r2SCAN+rVV10//rev-vdW-DF2 gives SiH2CH2CHCH2(ads) → CH2CHCH2(ads) + SiH2(ads) on δ-Ni2Si(100) with Ni termination, axes b < a < c (remark: not checked against measurements) a ΔE of reaction with adsorbates at infinite separation of 0.45 eV.
r²SCAN gives O-site F in amorphous Ga-Zn mixed oxide ([Ga]:[Zn] = 1:1) (O site with Ga–O = 1.79 Å and Zn–O = 1.90, 1.95 Å before defect formation, EF = E_CBM, chemical potentials from ½F2 and ½O2) (remark: a learned potential made the glass; not checked against measurements; one site in one model) a ΔEf (charge +1) of -0.57 eV.